First-principles data

Compound & Case & Functional & Remark & Electric quadrupole coupling constant C_Q of the O-17 nucleus [MHz] \\
\hline
amorphous InGaZnO4 with a low mass density of 5.53 g cm⁻³ & O atom (bonded to 2 In and 1 Ga; 3.62 Å from the defect) at interstitial H (charge +1; as a hydroxyl; nearest metals Zn at 2.4 Å, In at 2.6 Å, In at 2.7 Å, Ga at 2.9 Å and In at 3.4 Å) & LAK on r2SCAN geometries & such values missed their lab check; a learned potential made the glass; includes a lasting rearrangement of the glass & 4.68 \\